Simulation summary

- glassy InGaZnO$_4$, O atom (bonded to 1 In, 1 Ga and 2 Zn; 2.69 Å from the defect) at an O vacancy holding one H (charge -1; as H on metal; the missing O was bonded to 1 In and 2 Ga; nearest metals Ga at 1.5 Å, Zn at 1.6 Å, Zn at 2.3 Å, Ga at 2.5 Å and Ga at 3.0 Å): LAK on r2SCAN geometries (remark: such values missed their lab check; a learned potential made the glass; metals trap two of the electrons, and in HSE06 such forms are almost never as stable as charge +1) NQCC C_Q for ¹⁷O -2.33 MHz
- OH/NH-covered β-Si$_3$N$_4$(0001), with 6.0 OH nm⁻² and 6.0 NH nm⁻², bis(ethylcyclopentadienyl)ruthenium adsorbed, 1.50 nm² cell: r2SCAN+rVV10 (remark: the slab has a lower form) adsorption-induced change in cell dipole moment, positive with the positive end outward 0.53 e Å, vibrational zero-point term in the adsorption energy 0.04 eV, ΔS$_{ads}$^harm at 250 °C, 1 bar -189 J/(mol K)
- layered hexagonal (held flat) ZnO with Mg on 41.7% of the cation sites, stress-free, one quasi-random Zn28Mg20O48 cell: DFT-LDA (remark: not checked against measurements) energy relative to the wurtzite phase 29.6 meV per formula unit
- O at the asymmetric 35.4° grain boundary (1 -4 1)/(-11 -4 5) (Σ27) in bcc Mo, lowest arrangement found, 3.17 solute atoms per nm²: LAK + Landauer transport (remark: the same calculation in r2SCAN missed its lab check on pure metals' clean boundaries; the solute changed the boundary's structure) increase in resistance-area product over the clean boundary 0.146 fΩ m², area-specific resistance 1.14 fΩ m², mean reflection coefficient for electrons arriving from the (1 $\bar{4}$ 1) grain 57.7 %, mean reflection coefficient for electrons arriving from the ($\bar{1}$1 $\bar{4}$ 5) grain 56.9 %, G/A (Landauer) 0.5017 ×10¹⁵ S/m²
- gaseous Si(SiMe3)Cl3⁺, doublet, cation of: trichloro(trimethylsilyl)silane: ωB97X-D3(BJ) Si–Si interatomic distance 2.620 angstrom, distance from central Si to ligand Cl 1.992 angstrom, Cl-Si-Cl angle (at the central atom) 115 degrees, Cl-Si-Si angle (at the central atom) 103 degrees
- monoclinic hafnium oxide, point defect $\mathrm{Mo_{i}}$, charge +3, spin 1/2, about C1 symmetry, nucleus: O with 1 Mo at 2.04 Å and 4 Hf at 2.13 to 2.50 Å, 2.04 Å from the atom with the most spin: DD-PBE0 on HSE06 geometries isotropic ¹⁷O HFCC -4.62 MHz, oxygen-17 anisotropic hyperfine constant b, defined by A∥ = a + 2b -6.05 MHz, electric quadrupole interaction constant eQV_zz/h of O-17 -2.90 MHz, net spin within the atom's Voronoi cell 0.042 electrons
- gas-phase dissociation ZnMe(dmp) → Zn(dmp) + CH3, dmp: 3-dimethylaminopropyl: r2SCAN-D4//ωB97X-D3(BJ) (remark: not checked against measurements) BDE at 0 K 2.95 eV
- hydrogen-passivated Si$_{0.5}$Ge$_{0.5}$(100)-(2×1) surface with a single H on every dimer atom, reaction Si-H* + SiH4 → Si-SiH3* + H2, 1.22 nm² cell, gas at 10 Pa: transition-state theory on optB88-vdW//r2SCAN+rVV10 (remark: r2SCAN+rVV10 missed its lab check on sticking probabilities; one random arrangement of the alloy; other bonds change too; with estimated vibrations) log k (base 10, k in s⁻¹) for the surface reaction from the adsorbed state at 250 °C -8.2
- 4H-silicon carbide, ($\mathrm{O_{i}}$ + $\mathrm{Al_{Si}}$) complex, 4H polytype, charge 0, spin 1/2, on the quasi-cubic site of Si, about Cs symmetry, nucleus: O with 1 C at 1.37 Å, 1 Si at 1.67 Å and 1 Al at 1.86 Å, part of the defect, 1.37 Å from the atom with the most spin: PBEsol on HSE06 geometries isotropic ¹⁷O HFCC -11.2 MHz, oxygen-17 anisotropic hyperfine constant b, defined by A∥ = a + 2b -14.0 MHz, electric quadrupole interaction constant eQV_zz/h of O-17 7.66 MHz, net spin within the atom's Voronoi cell 0.081 electrons
- substitutional V on the Ta site in amorphous Ta$_4$N$_5$, mean over sites: r2SCAN meta-GGA (remark: not checked against measurements; a learned potential made the glass) substitutional formation energy referenced to bulk V and bulk Ta 0.00 eV
- Ce-doped polar orthorhombic ZrO$_2$ (Pca2₁) with Ce on 6.25% of cation sites, (111) film at +1% biaxial strain, one quasi-random Zr30Ce2O64 cell, single domain, axis 1 the long one and 3 along the polarization as counted from fluorite: r2SCAN meta-GGA (remark: not checked against measurements) piezoelectric tensor component e$_{33}$ -1.47 C m⁻², piezoelectric tensor component e$_{31}$ -2.32 C m⁻², piezoelectric tensor component e$_{32}$ -1.97 C m⁻², piezoelectric tensor component e$_{15}$ -0.34 C m⁻², piezoelectric tensor component e$_{24}$ 0.74 C m⁻²
- β-Ga2O3 (C2/m), N on O's site next to a vacancy of O, in its lowest form at each charge: HSE06 hybrid DFT (remark: not checked against measurements) min eig(P$_{ij}$), elastic dipole tensor, q = -1, E$_F$ − E$_{VBM}$ = 0 (positive for expansion) -6.6 eV, median eigenvalue of P$_{ij}$ for q = -1 and E$_F$ = E$_v$ (positive = lattice expansion) 2.2 eV, highest principal component of the elastic dipole tensor, P$_{max}$ (charge state -1, Fermi level at the valence band maximum, positive for expansion of the host) 5.6 eV
- hydroxylated wurtzite ZnO(10-10), with 3.0 terminal OH, 3.0 bridging OH and 3.0 H2O per nm², reaction O-H* + SiMe3(NMe2) → O-SiMe3* + HNMe2 (first ligand exchange), 1.34 nm² cell: RPBE//r2SCAN+rVV10 (remark: not checked against measurements) binding energy before reaction (negative if bound) 0.26 eV, overall reaction energy, from separated reactants to separated products -0.04 eV, E(separated products, best site found) − E(separated reactants) -0.40 eV, reaction energy excluding product desorption (separated reactants to adsorbed products) 0.51 eV, E$_{des}$ (product) -0.55 eV
- gaseous Bi(SH)3⁻, doublet, anion of: tris(sulfanyl)bismuth: ωB97X-D3(BJ) Hirshfeld atomic charge of Bi 0.18 e, least positive Hirshfeld charge on one sulfanyl ligand -0.47 e, most positive Hirshfeld charge on one sulfanyl ligand -0.26 e, Bi Hirshfeld spin population 0.78, lowest Hirshfeld spin population on one sulfanyl ligand 0.06, highest Hirshfeld spin population on one sulfanyl ligand 0.08
- clean tungsten (110) surface, reaction HfCp2Me2 → Hf(C5H5)2Me* + Me* (HfCp2Me2 = bis(cyclopentadienyl)dimethylhafnium) at a full inhibitor layer of aniline (bound by aniline → C6H6N* + ½ H2; 2.0 per nm²), 1.48 nm² cell, gas at 10 Pa: transition-state theory on rev-vdW-DF2//r2SCAN+rVV10 (remark: not checked against measurements; from a constrained structure, not a true saddle; with estimated vibrations) log k (base 10, k in s⁻¹) for the surface reaction from the adsorbed state at 250 °C -3.7
- C (carbon) (Fd$\bar{3}$m, #227), point defect $\mathrm{B_{i}}$, neutral, 1 unpaired electron: r2SCAN + T-matrix (remark: not checked against measurements; leaves out scattering by the defect's spin or reorientation) phonon frequency at the scattering resonance 10 THz
- gas-phase ion-pair process e⁻ + V(OH)$_4$ → V(OH)$_3$⁺ + OH⁻ + e⁻: r2SCAN-D4//ωB97X-D3(BJ) (remark: not checked against measurements) thermochemical threshold at 0 K 9.82 eV
- Al$_{0.75}$Sc$_{0.25}$N (wurtzite), Ga content 16.7% of cation sites, (0001) film at -1% biaxial strain, one quasi-random Al28Sc12Ga8N48 cell: r2SCAN+rVV10 average effective coordination number of N 3.8, average length of bonds to N 1.931 angstrom
- incoming H atom adsorbed on Rh(111) with 2.0 CN per nm² already on the surface, 1.01 nm² cell: rev-vdW-DF2 net charge of the adsorbed species by Bader analysis -0.14 e, ΔΦ$_{ads}$ 0.01 eV, highest harmonic vibrational frequency of the adsorbate 1100 cm^-1
- H interstitial in amorphous In-Ga-Zn-O (In:Ga:Zn = 1:3:2), 168-atom sample no. 2, Fermi level at the conduction band minimum, against ½H2: DD-PBE0 (remark: a learned potential made the glass; not checked against measurements; includes a lasting rearrangement of the glass) minimum formation energy across sites in the -1 charge state (O–H configuration with two electrons trapped nearby) -0.20 eV
- bare germanium (001) wafer surface, 2×1 reconstructed, reaction C2H4(g) → C2H4* (addition to dangling bonds; one C atom bonds to each site) at neighbouring atoms of two dimers in one row (bare Ge and bare Ge), 2.56 nm² cell: rev-vdW-DF2//r2SCAN+rVV10 (remark: not checked against measurements) binding energy before reaction (negative if bound) -0.57 eV, overall reaction energy, from the separated reactants to the product -0.88 eV
- tetragonal-phase ZrO$_2$ with space group P42/nmc, clamped to the polar phase's (011) plane at 0% biaxial strain, in its own lowest orientation: DFT-LDA (remark: not checked against measurements) ε$_∞$ (mean) 5.55
- Al(CH$_3$)$_2$/γ-TiAl(110) (Al-terminated): rev-vdW-DF2 (remark: some starts fell apart, so it may be short-lived) nearest-neighbour Al_ads–Ti_surf distance 2.89 angstrom, d$_{min}$(Al_ads-Al_surf) 2.98 angstrom, Al–C bond distance in the adsorbate 2.00 angstrom, C–H bond distance in the adsorbate 1.10 angstrom
- gaseous BMe2(OH)⁺, doublet, cation of: hydroxydimethylborane: ωB97X-D3(BJ) Hirshfeld spin pop. per CH3 ligand (max) 0.42, OH ligand Hirshfeld spin population 0.07